Calculated properties

We ran r²SCAN+rVV10 on SrLa4Se5 (space group I4/mmm) and found that its ⟨q_Bader⟩(Sr) is 1.44 e, its ⟨q_Bader⟩(La) is 1.55 e and its ⟨q_Bader⟩(Se) is -1.53 e.

We ran r²SCAN+rVV10 on Cs2CaPaSe4 (space group P2/m) and found that its ⟨q_Bader⟩(Cs) is 0.77 e, its ⟨q_Bader⟩(Ca) is 1.51 e, its ⟨q_Bader⟩(Pa) is 2.12 e and its ⟨q_Bader⟩(Se) is -1.29 e.

We ran r²SCAN on NbFeCoIr (space group Pmmm) and found that its ⟨q_Bader⟩(Nb) is 1.32 e, its ⟨q_Bader⟩(Fe) is 0.21 e, its ⟨q_Bader⟩(Co) is -0.23 e and its ⟨q_Bader⟩(Ir) is -1.30 e.

We ran r²SCAN on NbVIr6 (space group P-6m2) and found that its ⟨q_Bader⟩(Nb) is 1.64 e, its ⟨q_Bader⟩(V) is 1.41 e and its ⟨q_Bader⟩(Ir) is -0.51 e.

When Ti2VAl (space group P4/mmm) is calculated with r²SCAN, the ⟨q_Bader⟩(Ti) is 0.78 e, the ⟨q_Bader⟩(V) is -0.59 e and the ⟨q_Bader⟩(Al) is -0.98 e.

We ran r²SCAN on kyawthuite (BiSbO4) (space group C2/c) and found that its ⟨q_Bader⟩(Bi) is 2.01 e, its ⟨q_Bader⟩(Sb) is 3.11 e and its ⟨q_Bader⟩(O) is -1.28 e.

When BaSe2O5 (barium pyroselenite) (space group C2/c) is calculated with r²SCAN+rVV10, the ⟨q_Bader⟩(Ba) is 1.69 e, the ⟨q_Bader⟩(Se) is 2.03 e and the ⟨q_Bader⟩(O) is -1.15 e.

We ran r²SCAN on BaNi2Zn (space group Pmma) and found that its ⟨q_Bader⟩(Ba) is 1.12 e, its ⟨q_Bader⟩(Ni) is -0.33 e and its ⟨q_Bader⟩(Zn) is -0.46 e.

When SrCaCoN2 (space group C2/m) is calculated with r²SCAN, the ⟨q_Bader⟩(Sr) is 1.42 e, the ⟨q_Bader⟩(Ca) is 1.42 e, the ⟨q_Bader⟩(Co) is 0.48 e and the ⟨q_Bader⟩(N) is -1.66 e.

When CaPd3As2 (space group C2/m) is calculated with r²SCAN, the ⟨q_Bader⟩(Ca) is 1.45 e, the ⟨q_Bader⟩(Pd) is -0.27 e and the ⟨q_Bader⟩(As) is -0.32 e.

When C14H16Cu2I2N2S (space group P-1) is calculated with r²SCAN+rVV10, the ⟨q_Bader⟩(N) is -1.32 e, the ⟨q_Bader⟩(H) is 0.06 e, the ⟨q_Bader⟩(Cu) is 0.47 e, the ⟨q_Bader⟩(C) is 0.12 e, the ⟨q_Bader⟩(S) is 0.01 e and the ⟨q_Bader⟩(I) is -0.51 e.

We ran r²SCAN on Mg2CuSi2 (space group C2/m) and found that its ⟨q_Bader⟩(Mg) is 1.61 e, its ⟨q_Bader⟩(Cu) is -0.69 e and its ⟨q_Bader⟩(Si) is -1.27 e.

We ran r²SCAN+rVV10 on BaPt4Bi12 (space group Im-3) and found that its ⟨q_Bader⟩(Ba) is 1.26 e, its ⟨q_Bader⟩(Pt) is -0.90 e and its ⟨q_Bader⟩(Bi) is 0.19 e.

We ran r²SCAN on Tl2Cu2ZrSe4 (space group C2/m) and found that its ⟨q_Bader⟩(Tl) is 0.58 e, its ⟨q_Bader⟩(Cu) is 0.36 e, its ⟨q_Bader⟩(Zr) is 2.01 e and its ⟨q_Bader⟩(Se) is -0.98 e.

When RhZn2Al6 (space group P-62m) is calculated with r²SCAN, the ⟨q_Bader⟩(Rh) is -3.82 e, the ⟨q_Bader⟩(Zn) is -1.67 e and the ⟨q_Bader⟩(Al) is 1.19 e.

We ran r²SCAN+U+rVV10 on K2Co(C2O4)2·6H2O (space group P2_1/c) and found that its ⟨q_Bader⟩(K) is 0.89 e, its ⟨q_Bader⟩(Co) is 1.46 e, its ⟨q_Bader⟩(H) is 0.62 e, its ⟨q_Bader⟩(C) is 1.75 e and its ⟨q_Bader⟩(O) is -1.27 e.

When K3In2Bi2 (space group Immm) is calculated with r²SCAN+rVV10, the ⟨q_Bader⟩(K) is 0.75 e, the ⟨q_Bader⟩(In) is -0.13 e and the ⟨q_Bader⟩(Bi) is -1.00 e.

We ran r²SCAN+rVV10 on C18H14N2O5 (space group Cmc2_1) and found that its ⟨q_Bader⟩(C) is 0.35 e, its ⟨q_Bader⟩(H) is 0.08 e, its ⟨q_Bader⟩(O) is -1.18 e and its ⟨q_Bader⟩(N) is -0.75 e.

When NiPdAs4 (space group P2_1/c) is calculated with r²SCAN, the ⟨q_Bader⟩(Ni) is 0.12 e, the ⟨q_Bader⟩(Pd) is -0.13 e and the ⟨q_Bader⟩(As) is 0.00 e.

When W2MnB2 (space group P4/mbm) is calculated with r²SCAN, the ⟨q_Bader⟩(W) is 0.79 e, the ⟨q_Bader⟩(Mn) is 0.44 e and the ⟨q_Bader⟩(B) is -1.00 e.

We ran r²SCAN on Mo2NiRh9 (space group P-1) and found that its ⟨q_Bader⟩(Mo) is 0.97 e, its ⟨q_Bader⟩(Ni) is 0.04 e and its ⟨q_Bader⟩(Rh) is -0.22 e.

When BaLa4Mg5 (space group P4/mmm) is calculated with r²SCAN, the ⟨q_Bader⟩(Ba) is 0.86 e, the ⟨q_Bader⟩(La) is 0.64 e and the ⟨q_Bader⟩(Mg) is -0.68 e.

We ran r²SCAN on YMg3Ag2 (space group P6/mmm) and found that its ⟨q_Bader⟩(Y) is 1.56 e, its ⟨q_Bader⟩(Mg) is 1.24 e and its ⟨q_Bader⟩(Ag) is -2.63 e.

We ran r²SCAN on Co3VSe2S2 (space group Cmm2) and found that its ⟨q_Bader⟩(Co) is 0.61 e, its ⟨q_Bader⟩(V) is 1.31 e, its ⟨q_Bader⟩(Se) is -0.70 e and its ⟨q_Bader⟩(S) is -0.88 e.

When Tl3SbS3 (space group R3m) is calculated with r²SCAN+rVV10, the ⟨q_Bader⟩(Tl) is 0.55 e, the ⟨q_Bader⟩(Sb) is 1.15 e and the ⟨q_Bader⟩(S) is -0.94 e.

We ran r²SCAN on MgAlF5·2H2O (space group Imma) and found that its ⟨q_Bader⟩(Mg) is 1.80 e, its ⟨q_Bader⟩(Al) is 2.65 e, its ⟨q_Bader⟩(O) is -1.28 e, its ⟨q_Bader⟩(H) is 0.64 e and its ⟨q_Bader⟩(F) is -0.89 e.

When La2Rh4Bi3Sb (space group P-4m2) is calculated with r²SCAN, the ⟨q_Bader⟩(La) is 1.58 e, the ⟨q_Bader⟩(Rh) is -0.79 e, the ⟨q_Bader⟩(Bi) is 0.00 e and the ⟨q_Bader⟩(Sb) is -0.01 e.

When Sr3Ga3SbSi2O14 (space group P321) is calculated with r²SCAN, the ⟨q_Bader⟩(Sr) is 1.68 e, the ⟨q_Bader⟩(Ga) is 1.98 e, the ⟨q_Bader⟩(Sb) is 3.09 e, the ⟨q_Bader⟩(Si) is 3.30 e and the ⟨q_Bader⟩(O) is -1.48 e.

When ordered Cs0.5K1.5MgSn (space group Pm) is calculated with r²SCAN, the ⟨q_Bader⟩(Cs) is 0.62 e, the ⟨q_Bader⟩(K) is 0.74 e, the ⟨q_Bader⟩(Mg) is 1.06 e and the ⟨q_Bader⟩(Sn) is -2.48 e.

When LiCaGe (space group Pnma) is calculated with r²SCAN, the ⟨q_Bader⟩(Li) is 0.84 e, the ⟨q_Bader⟩(Ca) is 1.35 e and the ⟨q_Bader⟩(Ge) is -2.19 e.

We ran r²SCAN on LaPd6Au5 (space group Immm) and found that its ⟨q_Bader⟩(La) is 1.54 e, its ⟨q_Bader⟩(Pd) is -0.07 e and its ⟨q_Bader⟩(Au) is -0.23 e.

We ran r²SCAN on La2MnPd4As3 (space group P-4m2) and found that its ⟨q_Bader⟩(La) is 1.61 e, its ⟨q_Bader⟩(Mn) is 0.74 e, its ⟨q_Bader⟩(Pd) is -0.58 e and its ⟨q_Bader⟩(As) is -0.54 e.